Ba4N2HCl (No. 166) | HSE | B_0: 39 GPa
NaYSSe (R3m) | MACE-MPA-0 (machine-learned potential) | lowest zone-centre optic mode frequency (negative when imaginary): 117.1 cm⁻¹